Computed values

With hybrid DFT (HSE06), we obtain for an O vacancy with added N near the interface of amorphous ZrO2 on amorphous Al2O3 (0.1 Å into the amorphous Al2O3 from interface 1) (remark: one site in one model; the defect moves or rebonds away from this site; a lower structure may be missing; includes a wider rearrangement of the stack; not checked against measurements) an energy of reaction for passivation, atoms referenced to N2 molecules, Fermi energy at midgap of a-ZrO2 (negative = exothermic) of 2.91 eV and a reaction energy of passivation by NH3 with release of 3/2 H2, Fermi level at midgap of amorphous ZrO2 (negative = exothermic) of 4.02 eV.
Calculations on V_O + N near the interface of a-SiO2 on a-InGaZnO4 (within non-crystalline InGaZnO4, 1.3 Å from interface no. 1) with HISS (remark: one site in one model; a lower structure may be missing; the passivant doesn't stay bonded at the defect; includes a wider rearrangement of the stack; an unsure charge correction; not checked against measurements) yield an energy of reaction for passivation, atoms referenced to N2 molecules, Fermi energy at midgap of a-InGaZnO4 (negative = exothermic) of 0.49 eV and a reaction energy of passivation by NH3 with release of 3/2 H2, Fermi level at midgap of amorphous InGaZnO4 (negative = exothermic) of 1.72 eV.
With hybrid DFT (HSE06), we obtain for V_O+N near the interface of Al2O3 and Ga-terminated GaAs(001) (0.1 Å into the amorphous Al2O3 from interface 1, the upper cation-terminated (001) face of GaAs against Al2O3) (remark: one site in one model; includes a wider rearrangement of the stack; a lower structure may be missing; not checked against measurements) a final-minus-initial energy of the passivation reaction, exchanging atoms with molecular N2, at E_F = E_v + E_g/2 of GaAs of 0.67 eV and a passivation energy ΔE_pass with NH3 as precursor and 3/2 H2 as by-product (negative = exothermic), E_F at midgap of GaAs of 1.78 eV.
Calculations on an O vacancy with added N near the interface of amorphous Al2O3 on monolayer MoS2 (within non-crystalline Al2O3, 1.5 Å from interface no. 1) with r2SCAN+rVV10 (remark: one site in one model; includes a wider rearrangement of the stack; a lower structure may be missing; not checked against measurements) yield a reaction energy for passivation exchanging atoms with gas-phase N2, Fermi level at mid-gap of monolayer MoS2, exothermic negative of 2.17 eV and a passivation reaction energy (negative if exothermic) from NH3, releasing 3/2 H2 (Fermi level at mid-gap of monolayer MoS2) of 3.17 eV.